DFT results

With r²SCAN, we obtain for palladium replacing silver (10-fold site) in rhombohedral SrAuAg2 (R3m, #160) (1 of 16 replaced) an average DOS within approximately ±0.4 eV of the Fermi level of 0.317 states/eV per atom.
Calculations on a neutral Pd vacancy (site 1 of 5) in CrPd12Bi3 (P4/mmm) (32-atom cell, from the pure elements) with PET-OMat-S (machine-learned potential) yield an energy of formation of 1.7 eV.